Relaxed structures from a DFT study of these cases:
- W on Ga's site with added H near the interface of amorphous SiO2 on β-Ga2O3(-201)
- W on Ga's site near the interface of amorphous SiO2 on β-Ga2O3(-201)

They can include metastable forms and reference structures, such as a clean host or a free molecule. Learned potentials proposed many of the starting structures, and made any amorphous part.

A periodic cell (Ga59HO156Si33W, charge +4), relaxed in r2SCAN:
250
Lattice="10.5862 0 0 0.3246 10.5813 0 0 0 27.0751" pbc="T T T"
Ga 8.009 0.579 0.341
Ga 4.104 6.79 0.271
Ga 10.282 2.876 0.588
Ga 1.774 4.744 0.665
O 9.784 1.103 0.845
O 3.517 5.149 0.899
O 5.82 7.144 0.891
O 8.068 9.381 0.881
O 9.005 6.538 1.057
O 2.072 0.339 1.223
O 1.412 3.039 1.179
Ga 6.387 8.817 1.202
O 10.783 8.878 1.256
O 6.977 1.608 1.434
O 3.047 7.968 1.373
O 4.127 2.371 1.482
O 6.31 4.471 1.468
O 5.156 10.085 1.504
O 9.109 3.826 1.593
O 0.868 5.925 1.733
Ga 0.156 0.069 2.25
Ga 4.572 4.075 2.211
Ga 9.048 8.424 2.231
Ga 5.331 1.195 2.299
Ga 7.463 3.225 2.274
Ga 6.592 6.105 2.321
Ga 2.483 2.077 2.399
Ga 1.485 7.531 2.396
Ga 3.523 9.592 2.352
Ga 9.722 5.429 2.509
O 7.204 7.98 2.953
O 1.715 9.288 3.322
O 9.532 10.029 3.259
O 3.494 0.718 3.443
O 0.803 1.481 3.351
O 7.982 5.309 3.445
O 5.112 5.662 3.429
O 10.058 7.267 3.414
O 5.804 2.869 3.453
O 3.008 3.638 3.456
O 6.335 0.127 3.674
O 8.514 2.3 3.712
O 4.492 8.554 3.693
O 10.692 4.391 3.82
O 2.29 6.548 3.839
Ga 8.035 0.595 4.101
Ga 10.241 2.659 4.169
Ga 1.85 4.804 4.199
Ga 4.034 6.867 4.215
Ga 6.18 9.034 4.163
Ga 5.608 3.064 5.234
Ga 7.815 5.156 5.247
Ga 9.975 7.267 5.249
Ga 1.565 9.381 5.181
Ga 3.405 0.925 5.256
O 5.063 1.42 5.907
O 1.024 7.768 5.936
O 3.202 9.849 5.895
O 7.9 0.681 6.037
O 7.271 3.541 5.959
O 9.45 5.645 5.987
O 8.779 8.464 6.002
O 6.023 9.127 6.034
O 0.42 10.567 6.046
O 2.277 2.111 6.118
O 10.108 2.76 6.09
O 4.46 4.215 6.112
O 1.697 4.894 6.119
O 6.645 6.327 6.088
O 3.872 7.012 6.103
Ga 6.108 0.332 7.007
Ga 8.34 2.379 7.045
Ga 5.055 5.759 7.047
Ga 7.228 7.902 6.996
Ga 9.432 10.003 6.977
Ga 0.722 1.516 7.069
Ga 2.918 3.632 7.1
Ga 10.559 4.491 7.065
Ga 2.111 6.635 7.065
Ga 4.257 8.781 7.051
O 7.622 9.629 8.003
O 9.498 1.148 8.123
O 3.29 5.395 8.136
O 5.48 7.527 8.076
O 6.796 1.791 8.226
O 1.108 3.283 8.183
O 9.002 3.88 8.196
O 0.567 6.025 8.21
O 2.75 8.152 8.166
O 4.923 10.303 8.165
O 10.395 8.96 8.331
O 1.709 0.487 8.375
O 3.917 2.617 8.443
O 6.058 4.737 8.392
O 8.227 6.873 8.36
Ga 7.792 5.132 8.583
Ga 9.963 7.258 8.764
Ga 1.544 9.366 8.794
Ga 3.408 0.92 8.949
Ga 5.625 3.031 8.939
Ga 7.293 9.951 9.731
Ga 5.121 7.65 9.841
Ga 9.295 1.271 9.953
Ga 0.902 3.385 10.019
Ga 3.069 5.489 9.953
O 6.953 8.112 10.426
O 9.013 10.177 10.478
O 0.332 1.767 10.649
O 4.757 5.979 10.551
O 2.543 3.888 10.688
O 7.759 5.339 10.688
O 4.206 8.895 10.738
O 1.32 9.396 10.667
O 3.127 1.137 10.803
O 5.611 3.269 10.835
O 1.973 6.756 10.785
O 9.691 7.311 10.758
O 5.937 0.299 10.861
O 8.147 2.286 11.1
O 10.271 4.535 11.057
W 7.841 6.928 11.541
Ga 10.296 9.152 11.583
Ga 0.52 6.12 11.743
Ga 2.68 8.359 11.712
H 8.227 9.564 11.79
Ga 1.441 0.699 11.897
Ga 6.429 1.806 11.899
Ga 5.542 4.845 11.871
Ga 3.479 2.769 12.035
Ga 8.808 3.757 11.982
Ga 4.595 10.489 11.958
O 8.381 8.83 12.439
O 10.336 0.097 12.647
O 6.306 6.597 12.557
O 2.886 9.981 12.685
O 4.788 1.613 12.775
O 4.111 4.396 12.934
O 0.556 7.859 12.866
O 1.905 2.255 12.98
O 3.58 7.244 13.009
O 7.06 3.895 13.144
O 1.373 5.119 13.068
O 8.824 6.324 13.058
O 5.579 9.438 13.269
O 7.475 0.742 13.407
O 9.701 2.934 13.427
Ga 9.246 1.158 13.603
Ga 3.016 5.682 13.727
Ga 0.854 3.49 13.826
Ga 5.162 7.761 13.81
Ga 7.267 9.642 13.86
Si 0.543 7.958 14.521
Si 8.375 6.759 14.638
O 7.28 7.953 14.624
Si 7.007 3.982 14.849
O 1.589 6.848 15.048
O 0.913 9.459 14.951
O 7.826 5.36 15.228
O 9.726 7.447 15.182
O 9.353 0.591 15.5
O 7.66 2.623 15.475
O 5.506 4.099 15.454
O 0.701 4.203 15.494
O 4.762 7.242 15.462
O 3.103 5.197 15.674
Si 1.457 5.51 16.023
Si 0.59 10.523 16.131
O 1.218 1.23 16.282
Si 8.109 1.367 16.406
O 3.285 2.838 16.383
Si 4.201 4.157 16.422
O 6.939 0.313 16.765
Si 4.823 8.065 16.834
O 3.892 9.414 16.852
O 6.372 8.508 17.116
Si 2.183 2.095 17.32
O 0.897 6.004 17.404
O 0.481 9.654 17.448
O 8.944 1.782 17.683
O 4.499 4.628 17.927
Si 6.787 9.81 17.981
O 4.232 7.181 18.053
O 3.088 1.14 18.214
O 8.127 4.184 18.181
O 1.348 3.056 18.311
Si 3.83 10.184 18.308
O 6.475 6.16 18.801
Si 10.749 6.334 18.832
O 9.133 6.474 18.753
O 5.406 10.191 18.779
Si 8.488 2.776 18.891
Si 4.875 5.94 18.87
Si 0.987 9.295 18.98
O 8.043 9.56 18.955
Si 7.895 5.491 19.133
O 2.577 9.544 19.131
O 0.758 7.74 19.293
O 7.116 2.197 19.52
O 9.776 2.86 19.845
Si 0.679 3.5 19.756
O 0.571 5.115 19.784
O 10.532 10.183 19.847
Si 8.99 9.816 20.278
O 4.299 5.901 20.363
O 7.873 4.962 20.648
Si 6.895 1.579 21.028
O 1.504 3.061 21.039
O 8.005 0.423 21.113
O 5.399 0.999 21.181
O 9.123 8.55 21.27
O 3.275 10.351 21.723
Si 7.279 4.354 22.046
Si 4.38 5.608 21.989
O 7.314 2.737 22.06
Si 4.135 0.836 22.186
O 5.72 4.731 22.192
O 3.53 2.3 22.403
Si 2.332 3.359 22.407
O 3.017 4.821 22.383
O 0.889 8.819 22.518
Si 9.833 8.655 22.744
Si 2.157 9.81 22.834
O 4.519 6.911 22.943
O 8.262 4.92 23.178
O 1.175 0.595 23.368
O 9.338 7.341 23.549
O 9.26 9.999 23.466
O 4.712 0.365 23.617
O 1.364 3.142 23.716
O 3.082 9.204 24.01
Si 8.272 6.238 24.116
O 6.744 6.688 24.238
Si 0.847 1.764 24.404
Si 5.213 7.153 24.425
O 9.851 1.617 24.73
Si 4.416 9.893 24.659
Si 8.963 0.23 24.86
O 5.456 8.705 24.888
O 7.636 0.673 25.644
O 8.719 5.821 25.601
O 4.276 6.517 25.571
O 1.551 1.504 25.87
O 9.93 9.697 25.887
O 3.718 0.043 26.064
O 0.274 7.222 26.316
O 1.818 9.406 26.326
Si 2.225 0.234 26.641
O 10.721 4.625 26.704
Si 9.803 6.045 26.738
Si 0.389 8.786 26.663

A periodic cell (Ga59HO156Si33W, charge +4), relaxed in r2SCAN:
250
Lattice="10.5862 0 0 0.3246 10.5813 0 0 0 27.0751" pbc="T T T"
Ga 8.009 0.586 0.342
Ga 4.107 6.798 0.273
Ga 10.281 2.884 0.591
Ga 1.772 4.754 0.666
O 9.784 1.11 0.848
O 3.516 5.158 0.9
O 5.823 7.154 0.893
O 8.069 9.389 0.885
O 9.002 6.544 1.061
O 2.073 0.346 1.222
O 1.413 3.047 1.176
Ga 6.388 8.826 1.21
O 10.783 8.883 1.26
O 6.976 1.619 1.428
O 3.051 7.978 1.375
O 4.128 2.381 1.477
O 6.313 4.48 1.469
O 5.157 10.096 1.5
O 9.111 3.833 1.599
O 0.869 5.934 1.738
Ga 4.573 4.084 2.207
Ga 9.047 8.437 2.237
Ga 0.157 0.078 2.252
Ga 5.332 1.204 2.295
Ga 7.463 3.231 2.275
Ga 6.595 6.113 2.324
Ga 2.485 2.086 2.394
Ga 1.486 7.545 2.393
Ga 3.526 9.604 2.352
Ga 9.719 5.44 2.513
O 7.204 7.992 2.96
O 0.804 1.493 3.348
O 1.714 9.302 3.321
O 9.534 10.037 3.267
O 3.498 0.73 3.439
O 5.804 2.875 3.449
O 3.007 3.649 3.449
O 5.109 5.673 3.424
O 10.055 7.279 3.418
O 7.982 5.321 3.451
O 6.339 0.136 3.671
O 8.513 2.304 3.713
O 4.497 8.569 3.695
O 10.689 4.405 3.821
O 2.291 6.565 3.838
Ga 8.035 0.601 4.114
Ga 10.239 2.67 4.162
Ga 1.85 4.819 4.183
Ga 4.036 6.881 4.209
Ga 6.184 9.048 4.174
Ga 5.616 3.069 5.231
Ga 9.973 7.286 5.25
Ga 1.556 9.4 5.179
Ga 3.416 0.934 5.251
Ga 7.816 5.178 5.255
O 5.071 1.428 5.91
O 1.024 7.784 5.936
O 3.196 9.862 5.885
O 0.08 0.002 6.036
O 7.894 0.688 6.05
O 7.276 3.556 5.951
O 9.451 5.667 5.998
O 8.785 8.471 6.039
O 6.031 9.15 6.044
O 2.282 2.112 6.118
O 10.109 2.776 6.083
O 4.469 4.233 6.094
O 1.703 4.904 6.102
O 6.642 6.358 6.074
O 3.874 7.032 6.098
Ga 6.108 0.346 7.044
Ga 8.335 2.4 7.045
Ga 5.067 5.771 7.035
Ga 2.124 6.651 7.05
Ga 7.22 7.92 7.016
Ga 4.249 8.803 7.044
Ga 9.427 10.025 6.997
Ga 0.714 1.525 7.057
Ga 2.921 3.653 7.072
Ga 10.565 4.495 7.053
O 9.498 1.174 8.116
O 3.304 5.414 8.116
O 5.481 7.55 8.063
O 7.613 9.644 8.056
O 4.89 10.328 8.145
O 6.795 1.823 8.221
O 1.119 3.291 8.171
O 9.011 3.894 8.197
O 0.592 6.024 8.189
O 2.75 8.169 8.176
O 10.4 8.966 8.334
O 1.68 0.487 8.37
O 3.914 2.65 8.417
O 6.068 4.754 8.385
O 8.208 6.879 8.391
Ga 7.801 5.125 8.658
Ga 9.969 7.25 8.678
Ga 1.539 9.369 8.841
Ga 3.378 0.959 8.883
Ga 5.619 3.053 8.932
Ga 5.119 7.672 9.818
Ga 7.394 9.936 9.824
Ga 9.307 1.329 9.948
Ga 3.095 5.517 9.93
Ga 0.931 3.399 10.007
O 4.774 6.009 10.527
O 6.921 8.12 10.493
O 9.09 10.227 10.474
O 0.352 1.787 10.646
O 3.103 1.2 10.744
O 2.568 3.924 10.674
O 7.782 5.293 10.71
O 9.717 7.208 10.68
O 4.221 8.92 10.747
O 1.301 9.415 10.717
O 5.59 3.285 10.829
O 2.025 6.788 10.784
O 5.95 0.327 10.851
O 10.331 4.534 11.046
O 8.168 2.326 11.118
W 7.994 6.961 11.504
Ga 10.242 9.264 11.642
Ga 0.584 6.11 11.72
Ga 4.208 0.039 11.814
Ga 5.59 4.887 11.839
Ga 2.688 8.386 11.754
Ga 1.432 0.747 11.911
Ga 6.45 1.848 11.905
Ga 3.502 2.845 12.03
Ga 8.809 3.844 11.979
H 5.954 8.924 12.062
O 8.578 8.593 12.434
O 6.378 6.541 12.543
O 10.362 0.161 12.721
O 2.934 10.043 12.676
O 4.784 1.618 12.752
O 0.609 7.854 12.837
O 4.153 4.444 12.924
O 1.931 2.299 12.969
O 8.86 6.08 13.021
O 3.652 7.28 13.036
O 5.769 9.256 12.965
O 1.419 5.137 13.069
O 7.021 3.792 13.153
O 7.495 0.682 13.401
O 9.701 2.988 13.429
Ga 9.232 1.227 13.635
Ga 3.049 5.715 13.738
Ga 7.532 9.51 13.67
Ga 0.863 3.52 13.816
Ga 5.323 7.583 13.818
Si 0.55 7.92 14.492
Si 8.393 6.636 14.561
O 7.303 7.881 14.564
Si 6.976 3.909 14.844
O 0.878 9.419 14.953
O 1.618 6.847 15.052
O 9.728 7.358 15.101
O 7.779 5.3 15.219
O 9.329 0.554 15.517
O 7.656 2.564 15.471
O 5.487 4.029 15.473
O 0.705 4.212 15.491
O 4.788 7.233 15.465
O 3.118 5.189 15.685
Si 1.473 5.508 16.028
Si 0.566 10.484 16.136
O 1.2 1.186 16.291
Si 8.098 1.33 16.435
O 3.246 2.819 16.383
Si 4.185 4.121 16.437
O 6.916 0.315 16.834
Si 4.834 8.049 16.844
O 3.893 9.39 16.858
O 6.381 8.493 17.12
Si 2.162 2.058 17.325
O 0.907 6.006 17.405
O 0.459 9.611 17.452
O 8.955 1.765 17.692
O 4.486 4.593 17.941
O 4.233 7.15 18.045
Si 6.776 9.787 18.012
O 3.091 1.114 18.208
O 8.136 4.162 18.185
O 1.328 3.015 18.319
Si 3.819 10.155 18.316
O 9.132 6.455 18.748
O 6.472 6.13 18.79
Si 10.747 6.316 18.834
O 5.387 10.141 18.809
Si 8.492 2.756 18.9
Si 4.873 5.912 18.87
Si 0.969 9.271 18.987
O 8.029 9.525 18.985
Si 7.896 5.472 19.131
O 2.559 9.524 19.13
O 0.748 7.718 19.316
O 7.117 2.18 19.525
Si 0.674 3.475 19.764
O 0.568 5.09 19.776
O 9.771 2.839 19.867
O 10.52 10.166 19.851
Si 8.982 9.798 20.296
O 4.302 5.89 20.365
O 7.871 4.954 20.65
Si 6.895 1.57 21.036
O 1.51 3.047 21.043
O 8 0.41 21.127
O 5.395 0.998 21.181
O 9.122 8.535 21.289
O 3.273 10.348 21.724
Si 7.28 4.347 22.05
Si 4.381 5.601 21.992
O 7.315 2.73 22.065
Si 4.134 0.832 22.19
O 5.721 4.724 22.198
O 3.531 2.296 22.416
Si 2.333 3.353 22.412
O 3.016 4.816 22.384
O 0.891 8.813 22.526
Si 9.836 8.647 22.759
Si 2.158 9.808 22.838
O 4.519 6.905 22.945
O 8.263 4.916 23.181
O 1.174 0.593 23.369
O 9.262 9.993 23.474
O 4.717 0.358 23.617
O 9.345 7.334 23.565
O 1.361 3.141 23.717
O 3.084 9.203 24.012
Si 8.271 6.232 24.123
O 6.744 6.684 24.237
Si 0.845 1.762 24.405
Si 5.213 7.15 24.426
O 9.849 1.618 24.729
Si 4.419 9.89 24.661
Si 8.962 0.231 24.863
O 5.457 8.701 24.89
O 7.634 0.676 25.645
O 8.71 5.816 25.609
O 4.277 6.516 25.573
O 1.551 1.504 25.87
O 9.928 9.703 25.895
O 3.719 0.042 26.064
O 0.268 7.227 26.318
O 1.817 9.407 26.328
Si 2.226 0.235 26.641
O 10.719 4.633 26.708
Si 9.798 6.049 26.743
Si 0.387 8.79 26.667

A periodic cell (Ga59HO156Si33W), relaxed in r2SCAN:
250
Lattice="10.5862 0 0 0.3246 10.5813 0 0 0 27.0751" pbc="T T T"
Ga 4.11 6.842 0.31
Ga 8.004 0.589 0.386
Ga 10.273 2.887 0.647
Ga 1.771 4.762 0.692
O 9.794 1.103 0.845
O 3.526 5.165 0.839
O 5.836 7.17 0.91
O 8.062 9.389 0.905
O 1.437 3.026 1.121
O 8.98 6.535 1.061
O 2.075 0.33 1.228
Ga 6.39 8.834 1.335
O 10.774 8.882 1.271
O 6.951 1.636 1.423
O 3.044 8.001 1.388
O 4.127 2.375 1.482
O 6.307 4.469 1.466
O 5.147 10.107 1.526
O 9.081 3.855 1.584
O 0.847 5.974 1.695
Ga 4.569 4.085 2.22
Ga 0.167 0.073 2.285
Ga 5.326 1.206 2.349
Ga 7.454 3.231 2.318
Ga 6.598 6.098 2.336
Ga 9.051 8.448 2.279
Ga 2.485 2.091 2.412
Ga 1.493 7.54 2.439
Ga 3.54 9.601 2.424
Ga 9.706 5.454 2.546
O 7.219 7.985 2.984
O 0.802 1.518 3.32
O 1.724 9.306 3.335
O 9.541 10.043 3.269
O 2.992 3.677 3.402
O 5.093 5.669 3.393
O 10.058 7.276 3.426
O 3.504 0.734 3.461
O 5.793 2.863 3.465
O 7.967 5.3 3.46
O 6.379 0.084 3.643
O 8.543 2.266 3.663
O 0.146 4.372 3.74
O 4.556 8.527 3.681
O 2.337 6.529 3.797
Ga 8.048 0.59 4.177
Ga 10.24 2.675 4.207
Ga 1.858 4.812 4.244
Ga 4.063 6.861 4.276
Ga 6.215 9.027 4.269
Ga 1.562 9.402 5.23
Ga 3.429 0.916 5.306
Ga 5.606 3.061 5.273
Ga 7.787 5.204 5.304
Ga 9.955 7.302 5.297
O 5.111 1.384 5.88
O 7.294 3.532 5.876
O 9.477 5.631 5.9
O 1.047 7.755 5.866
O 3.237 9.818 5.853
O 0.066 0.018 6.005
O 2.268 2.132 6.048
O 6.596 6.396 6.034
O 8.739 8.491 5.999
O 7.903 0.691 6.054
O 10.098 2.799 6.077
O 4.453 4.241 6.085
O 1.692 4.91 6.107
O 3.873 7.012 6.118
O 6.034 9.14 6.093
Ga 9.408 10.019 7.038
Ga 6.115 0.333 7.121
Ga 0.716 1.545 7.061
Ga 8.316 2.441 7.082
Ga 2.906 3.651 7.106
Ga 10.512 4.537 7.125
Ga 5.067 5.769 7.116
Ga 2.096 6.647 7.098
Ga 7.222 7.897 7.113
Ga 4.257 8.776 7.123
O 9.517 1.196 8.08
O 1.131 3.286 8.118
O 3.29 5.396 8.133
O 0.544 6.076 8.143
O 5.474 7.525 8.113
O 2.711 8.176 8.118
O 7.632 9.65 8.089
O 4.882 10.324 8.131
O 6.794 1.843 8.173
O 8.951 3.933 8.184
O 1.727 0.472 8.292
O 6.111 4.701 8.339
O 8.269 6.791 8.308
O 10.425 8.932 8.258
O 3.933 2.582 8.354
Ga 1.537 9.379 8.832
Ga 5.608 3.031 8.95
Ga 7.783 5.138 8.944
Ga 9.948 7.268 8.87
Ga 3.396 0.92 8.966
Ga 9.375 1.313 9.923
Ga 7.433 9.815 9.947
Ga 1.019 3.37 9.985
Ga 3.134 5.513 9.993
Ga 5.287 7.643 9.97
O 7.041 8.056 10.408
O 9.162 10.225 10.411
O 0.454 1.731 10.549
O 4.836 5.941 10.501
O 2.681 3.835 10.591
O 9.801 7.36 10.736
O 4.209 8.869 10.727
O 1.372 9.42 10.663
O 3.166 1.11 10.78
O 5.624 3.167 10.802
O 10.412 4.54 10.77
O 7.629 5.179 10.842
O 2.013 6.731 10.789
O 5.998 0.326 10.868
O 8.346 2.26 11.245
Ga 10.315 9.195 11.575
Ga 0.472 6.11 11.736
Ga 5.721 4.796 11.799
Ga 2.688 8.326 11.776
Ga 1.515 0.686 11.896
Ga 8.901 4.05 11.878
W 7.997 7.022 11.908
Ga 6.424 1.829 12.018
Ga 3.533 2.76 12.016
Ga 4.66 10.428 11.967
H 6.949 8.098 12.472
O 10.421 0.17 12.63
O 8.832 8.746 12.604
O 6.29 6.3 12.744
O 2.937 9.976 12.695
O 4.75 1.564 12.796
O 4.189 4.356 12.841
O 9.3 5.75 12.777
O 0.779 7.874 12.814
Ga 9.139 1.368 12.949
O 1.934 2.274 12.935
O 1.458 5.095 13.014
O 3.669 7.25 13.042
O 6.94 3.627 13.152
O 9.717 3.054 13.326
O 5.632 9.43 13.287
O 7.477 0.762 13.363
Ga 3.114 5.636 13.595
Ga 7.45 9.554 13.629
Ga 0.855 3.502 13.768
Ga 5.329 7.684 13.835
Si 8.23 6.815 14.365
Si 0.516 7.93 14.434
Si 6.961 3.935 14.786
O 7.234 8.077 14.801
O 9.679 7.334 14.933
O 0.841 9.422 14.939
O 7.728 5.373 15.017
O 1.564 6.876 15.071
O 7.645 2.643 15.529
O 5.476 4.042 15.487
O 0.719 4.171 15.467
O 4.753 7.259 15.499
O 9.227 0.46 15.587
O 3.098 5.184 15.622
Si 1.447 5.51 15.942
Si 0.458 10.499 16.074
O 1.108 1.216 16.256
Si 8.073 1.335 16.374
O 3.213 2.83 16.415
Si 4.152 4.141 16.39
Si 4.787 8.087 16.843
O 6.827 0.406 16.871
O 3.85 9.436 16.878
Si 2.06 2.08 17.275
O 6.301 8.537 17.256
O 0.892 5.943 17.372
O 0.489 9.64 17.431
O 8.876 1.763 17.702
O 4.433 4.627 17.915
Si 6.701 9.889 18.023
O 4.167 7.199 18.069
O 2.922 1.129 18.23
O 8.043 4.18 18.18
O 1.238 3.039 18.302
Si 3.757 10.202 18.317
Si 10.711 6.318 18.749
O 9.088 6.471 18.697
Si 4.815 5.94 18.826
O 6.417 6.16 18.805
O 5.316 10.281 18.835
Si 8.409 2.764 18.862
Si 0.965 9.268 18.933
O 7.951 9.626 19.034
Si 7.848 5.506 19.095
O 2.549 9.505 19.173
O 0.708 7.715 19.26
O 7.048 2.217 19.564
Si 0.578 3.509 19.72
O 0.487 5.122 19.76
O 10.525 10.151 19.839
O 9.675 2.882 19.855
O 4.267 5.884 20.346
Si 8.98 9.851 20.275
O 7.849 5.021 20.64
O 1.375 3.108 21.045
O 8.108 0.501 21.143
Si 6.933 1.589 21.067
O 5.491 0.903 21.311
O 9.08 8.593 21.298
O 3.313 10.304 21.726
Si 7.276 4.389 22.023
Si 4.365 5.605 21.955
O 3.518 2.327 22.142
O 7.315 2.774 22.088
Si 4.122 0.849 22.169
O 5.71 4.743 22.193
Si 2.31 3.363 22.334
O 3.003 4.821 22.372
O 0.877 8.809 22.519
Si 9.815 8.683 22.75
Si 2.155 9.798 22.81
O 4.5 6.904 22.919
O 8.26 4.953 23.164
O 1.17 0.603 23.286
O 9.279 10.028 23.496
O 9.316 7.373 23.565
O 4.509 0.567 23.714
O 1.452 3.106 23.714
O 3.048 9.213 24.021
Si 8.266 6.25 24.128
O 6.729 6.672 24.254
Si 0.919 1.729 24.394
Si 5.217 7.213 24.375
O 5.524 8.798 24.619
Si 4.389 9.918 24.644
O 9.931 1.608 24.766
Si 8.998 0.249 24.898
O 8.719 5.819 25.602
O 4.284 6.711 25.581
O 7.678 0.724 25.669
O 1.684 1.426 25.807
O 9.922 9.689 25.908
O 4.083 10.463 26.138
O 0.243 7.223 26.311
O 1.801 9.377 26.333
Si 2.26 0.168 26.672
O 10.712 4.628 26.711
Si 0.373 8.775 26.694
Si 9.792 6.037 26.766
